Computed values

## RaPb2P2 (space group R-3m)
r²SCAN+rVV10 results
elastic constant C11: 82.0 GPa
elastic constant C12: 23.0 GPa
elastic constant C13: 23.9 GPa
elastic constant C33: 44.7 GPa
elastic constant C44: 28.7 GPa
elastic constant C14: -14.4 GPa

## Na2TiSe3 (space group P21/m)
r2SCAN results
formation energy relative to the convex hull: 0.0 meV/atom
cohesive energy Ec: 3.75 eV/atom
mass per unit volume: 4.07 g/cm^3

## HfZrTiNiPd3As4 (space group Pm)
r2SCAN results
ρλ along the worst axis: 227 ×10⁻¹⁶ Ω m²

## Tl3CaPu2S6 (space group C2/m)
r²SCAN+rVV10 results
EFG tensor eigenvalue Vzz for Ca: 1.07 ×10²¹ V/m²
calcium electric field gradient (EFG) asymmetry parameter: 0.50
Ca NQCC (absolute value): 1.05 MHz
Ca NQR frequency ν_NQR (highest line): 0.220 MHz

## Ca4RhP (space group P4/mmm)
r2SCAN results
cell volume per atom: 27.3 Å³/atom

## In2HfF6 (space group C2/m)
r²SCAN+rVV10 results
EFG tensor eigenvalue Vzz for In: -3.72 ×10²¹ V/m²
indium electric field gradient (EFG) asymmetry parameter: 0.99
In NQCC (absolute value): 69.5 MHz
In NQR frequency ν_NQR (highest line): 10.6 MHz
EFG tensor eigenvalue Vzz for Hf: 9.84 ×10²¹ V/m²
hafnium electric field gradient (EFG) asymmetry parameter: 0.16

## SrCo2O4 (space group Pmmn)
r²SCAN+U results
formation enthalpy: -1.83 eV/atom

## Hf7As4 (space group C2/m)
r2SCAN results
log-log slope of magnetic moment versus volume: 1.26
bulk modulus of elasticity: 144 GPa

## K2Mn(SO4)2·4H2O (space group P-1)
r²SCAN+U results
number of electrons in occupied 3p states per S atom: 1.2
S 3p-band center vs. VBM (occupied states): -6.74 eV
number of electrons in occupied 2p states per O atom: 5.0
O 2p-band center vs. VBM (occupied states): -4.00 eV

## Rb3Cd2MnF9 (space group P-3m1)
r²SCAN+U shifted to the HSE06 gap results
static refractive index n(0): 1.51
electronic contribution to the dielectric constant: 2.29
refractive index at 589 nm: 1.52
long-wavelength Δn: 0.000
birefringence at 589 nm: 0.000
reciprocal dispersive power: 62

## VMn2Fe (space group F-43m)
r2SCAN results
density of electronic states at εF: 0.97 per eV per atom

## PbSnO4 (space group Cmmm)
r2SCAN results
dNN(Sn–O): 2.05 Å
dNN(Pb–O): 2.15 Å

## AgSnSe (space group P21/c)
r²SCAN+rVV10 results
bare plasma frequency ωpl: 2.95 eV
rms electron group velocity at EF: 7.21 ×10⁵ m/s
ρλ: 42.3 ×10⁻¹⁶ Ω m²
lowest free-carrier plasma energy: 1.34 eV
highest plasma frequency ωp in any direction: 4.23 eV
ρ × λ (best axis): 21.4 ×10⁻¹⁶ Ω m²

## Na3ErCl6 (space group P21/c)
r²SCAN+rVV10 results
mean atoms-in-molecules (AIM) charge on Na: 0.89 e
mean atoms-in-molecules (AIM) charge on Er: 2.13 e
mean atoms-in-molecules (AIM) charge on Cl: -0.80 e

## Hg3(BO3)2 (space group R-3c)
HSE06 results
computed Eg: 3.89 eV

## YAu2Al3 (space group P6/mmm)
r2SCAN results
bare plasma frequency ωpl: 5.44 eV
rms electron group velocity at EF: 9.22 ×10⁵ m/s
ρλ: 15.7 ×10⁻¹⁶ Ω m²
lowest free-carrier plasma energy: 5.07 eV
highest plasma frequency ωp in any direction: 5.62 eV
ρ × λ (best axis): 14.3 ×10⁻¹⁶ Ω m²